Calculated properties

1. Ru7Rh3 [P3m1]: DFT-PBE (remark: doubtful: it includes the strain energy of another functional's geometry) enthalpy of formation 0.02 eV atom⁻¹
2. Ba₂YPaO₆ [Fm-3m]: MACE-MPA-0 (machine-learned potential) enthalpy of formation -3.49 eV atom⁻¹
3. Ti₂CoNi₃Si₆ [Amm2]: RPBE (remark: doubtful: it includes the strain energy of another functional's geometry) enthalpy of formation -0.36 eV atom⁻¹
4. Cs₄Co₃NiF₁₂ [I4/mmm]: PBE+U enthalpy of formation -2.59 eV atom⁻¹